Crystal & Case & Theory & Remark & Standard reduction potential vs SHE [V] \\
\hline
the aqueous half-reaction [MoOCl2(OH)2(H2O)]⁻ + e⁻ ⇌ [MoCl2(OH)4]²⁻ & - & PBE0-D3(BJ)/SMD//B3LYP-D4 with 12 explicit outer waters & the method's mean absolute error on like measurements is 0.19 V & -0.42 \\
the aqueous half-reaction [MoF5(H2O)] + e⁻ ⇌ [MoF5(H2O)]⁻ & - & ωB97M-V/SMD//B3LYP-D4 with no outer waters and a literature proton hydration energy & this method missed its lab check; the method's mean absolute error on like measurements is 0.49 V & 1.19 \\
aqueous half-reaction [Cu(C3H4N2)(H2O)5]²⁺ + e⁻ ⇌ [Cu(C3H4N2)(H2O)3]⁺ + 2 H2O & ligand, in any protonation state: pyrazole & ωB97M-V/C-PCM//B3LYP-D4 with no outer waters and a literature proton hydration energy & the same calculation in ωB97M-V/SMD missed its lab check & 0.90 \\
aqueous half-reaction [RuF(OH)(H2O)4]²⁺ + H⁺ + e⁻ ⇌ [RuF(H2O)5]²⁺ & - & ωB97M-V/SMD//B3LYP-D4 with no outer waters & this method missed its lab check; the method's mean absolute error on like measurements is 0.49 V & 1.60 \\
aqueous half-reaction [AsO(OH)3] + 2 H⁺ + 2 e⁻ ⇌ [As(OH)3] + H2O & - & ωB97M-V/SMD//B3LYP-D4 with 12 explicit outer waters plus a DLPNO-CCSD(T) correction found without them & the method's mean absolute error on like measurements is 0.09 V; a structure keeps a stray imaginary mode & 0.46 \\
the aqueous half-reaction [CoF4(H2O)2]⁻ + e⁻ ⇌ [CoF4(H2O)2]²⁻ & - & r2SCAN-D4/SMD//B3LYP-D4 with 12 explicit outer waters & the method's mean absolute error on like measurements is 0.30 V & 0.72 \\
aqueous half-reaction [Pt(OH)6]²⁻ + 2 H⁺ + 2 e⁻ ⇌ [Pt(OH)4]²⁻ + 2 H2O & - & ωB97M-V/SMD//B3LYP-D4 with 12 explicit outer waters plus a DLPNO-CCSD(T) correction found without them & the method's mean absolute error on like measurements is 0.09 V & 0.73 \\
the aqueous half-reaction [Au(OH)3(H2O)] + 2 H⁺ + 2 e⁻ ⇌ [Au(OH)(H2O)] + 2 H2O & - & r2SCAN-D4/SMD//B3LYP-D4 with 12 explicit outer waters & the method's mean absolute error on like measurements is 0.30 V & 0.97 \\
aqueous half-reaction [Fe(C6H5N3)(H2O)5]³⁺ + e⁻ ⇌ [Fe(C6H5N3)(H2O)5]²⁺ & ligand, in any protonation state: benzotriazole & r2SCAN-D4/SMD//B3LYP-D4 with no outer waters and a literature proton hydration energy & the same calculation in ωB97M-V/SMD missed its lab check; the method's mean absolute error on like measurements is 0.26 V & 1.14 \\
aqueous half-reaction [MoO(H2O)5]²⁺ + e⁻ ⇌ [Mo(OH)2(H2O)4]⁺ & - & r2SCAN-D4/SMD//B3LYP-D4 with no outer waters and a literature proton hydration energy & the same calculation in ωB97M-V/SMD missed its lab check; the method's mean absolute error on like measurements is 0.26 V & -0.15 \\
aqueous half-reaction [FeF(H2O)5]²⁺ + e⁻ ⇌ [FeF(H2O)5]⁺ & - & ωB97M-V/SMD//B3LYP-D4 with no outer waters and a literature proton hydration energy & this method missed its lab check; the method's mean absolute error on like measurements is 0.49 V & 1.38 \\
the aqueous half-reaction [Cu(OH)3(H2O)] + H2O + H⁺ + e⁻ ⇌ [Cu(OH)2(H2O)3] & - & ωB97M-V/C-PCM//B3LYP-D4 with no outer waters & the same calculation in ωB97M-V/SMD missed its lab check & 2.04 \\
aqueous half-reaction [Cu(C2H8N2)(H2O)3]²⁺ + e⁻ ⇌ [Cu(C2H8N2)(H2O)]⁺ + 2 H2O & ligand, in any protonation state: ethylenediamine & r2SCAN-D4/SMD//B3LYP-D4 with 12 explicit outer waters & the method's mean absolute error on like measurements is 0.30 V & -0.39 \\
aqueous half-reaction [Co(HO2)(H2O)5]²⁺ + e⁻ ⇌ [Co(HO2)(H2O)5]⁺ & ligand, in any protonation state: peroxide & ωB97M-V/SMD//B3LYP-D4 with no outer waters and a literature proton hydration energy & this method missed its lab check; the method's mean absolute error on like measurements is 0.49 V; a ligand is largely a radical, so the oxidation state is only formal & 1.18 \\